Calculated properties

Task: estimate the RPA@r2SCAN result for H1 In1 Se1 [P-1] (remark: doubtful: it includes the strain energy of another functional's geometry).
Answer: formation energy per atom -0.39 eV atom⁻¹

Q: What does RPA@r2SCAN give for NbAg2 [P6/mmm]?
A: The formation energy per atom is 0.24 eV atom⁻¹.